{"formula": "Sc2V", "sg": "P-6m2, #187", "xc": "revPBE", "electronic density of states near the Fermi level (within about 0.2 eV) [states/eV per atom]": 1.027, "mean magnitude of the group velocity on the Fermi surface [10⁵ m/s]": 2.715, "spin polarization around the Fermi energy [%]": -45.88, "largest single-site spin moment (m_max) [μB]": 1.089}
{"formula": "Nb5VN3", "sg": "Cm, #8", "case": "biaxial ε∥ = +1.5%, (001) plane", "xc": "PBE", "electronic density of states near the Fermi level (within about 0.2 eV) [states/eV per atom]": 0.475, "ΔE vs. the undeformed cell [meV atom⁻¹]": 7.500, "mean in-plane stress σ∥ (positive = tensile) [GPa]": 6.093}
{"formula": "Sn4C3Ge", "sg": "P3m1, #156", "case": "+0.75% [0001] uniaxial strain", "xc": "rev-vdW-DF2", "electronic density of states near the Fermi level (within about 0.2 eV) [states/eV per atom]": 0.258}
{"formula": "TiBiO3", "sg": "Pm-3m, #221", "xc": "LDA", "electronic density of states near the Fermi level (within about 0.2 eV) [states/eV per atom]": 0.487, "Voigt–Reuss–Hill shear modulus [GPa]": 54.54, "Young's modulus E in the Hill approximation [GPa]": 150.5, "C11 [GPa]": 337.1, "C12 [GPa]": 144.0, "C44 [GPa]": 36.48}
{"formula": "ScTaFe3Pt3", "sg": "P-4m2", "xc": "PBE", "electronic density of states near the Fermi level (within about 0.2 eV) [states/eV per atom]": 0.595, "spin polarization around the Fermi energy [%]": -85.33, "largest single-site spin moment (m_max) [μB]": 2.270}
{"formula": "LaAu", "sg": "Cmcm, #63", "case": "[100]–[001] shear strain: +2.25%", "xc": "PBE", "electronic density of states near the Fermi level (within about 0.2 eV) [states/eV per atom]": 0.758, "mean magnitude of the group velocity on the Fermi surface [10⁵ m/s]": 4.274}
{"formula": "Mn2Te3", "sg": "R-3c, #167", "case": "biaxial ε∥ = -0.8%, (0001) plane", "xc": "WC", "electronic density of states near the Fermi level (within about 0.2 eV) [states/eV per atom]": 0.742, "largest single-site spin moment (m_max) [μB]": 2.691}
{"formula": "Mn2RhCoGe2", "sg": "P-6m2, #187", "xc": "PBEsol", "electronic density of states near the Fermi level (within about 0.2 eV) [states/eV per atom]": 0.708, "spin polarization around the Fermi energy [%]": -10.98, "largest single-site spin moment (m_max) [μB]": 2.688}
{"formula": "In2RuFeO6", "sg": "R3", "xc": "PBEsol", "remark": "doubtful: the average over energy may be far from the value at the Fermi level itself, and can even change the other way", "electronic density of states near the Fermi level (within about 0.2 eV) [states/eV per atom]": 0.740, "spin polarization around the Fermi energy [%]": 7.94}
{"formula": "Fe2Ni3", "sg": "P-3m1, #164", "case": "biaxial ε∥ = -3%, (0001) plane", "xc": "PBE", "remark": "doubtful: the run may have ended in a false, metastable or unconverged electronic or spin state", "electronic density of states near the Fermi level (within about 0.2 eV) [states/eV per atom]": 1.228, "spin polarization around the Fermi energy [%]": -32.46, "largest single-site spin moment (m_max) [μB]": 2.402, "ΔE vs. the undeformed cell [meV atom⁻¹]": 34.09, "mean in-plane stress σ∥ (positive = tensile) [GPa]": -11.38}
{"formula": "orthorhombic RuB2", "xc": "r2SCAN", "electronic density of states near the Fermi level (within about 0.2 eV) [states/eV per atom]": 0.189}
{"formula": "L12 MnZn3", "case": "in the unit cell of TiZn3", "lab value": "unstrained MnZn3 (α): ordered moment 2.5 μB (for Mn, neutron diffraction)", "xc": "r2SCAN", "electronic density of states near the Fermi level (within about 0.2 eV) [states/eV per atom]": 0.484, "mean magnitude of the group velocity on the Fermi surface [10⁵ m/s]": 6.927, "spin polarization around the Fermi energy [%]": -46.37, "largest single-site spin moment (m_max) [μB]": 3.717}